Calculated properties

[PW6B95-D3(BJ)//ωB97X-D3(BJ) (ωB97X-V for some structures)] product adduct in the gas-phase ligand-exchange reaction of WOF4 with Al(CH3)2Cl to give WOClF3 and Al(CH3)2F, singlet (remark: not checked against measurements): enthalpy at 298 K relative to the separated reactants = -123.8 kJ/mol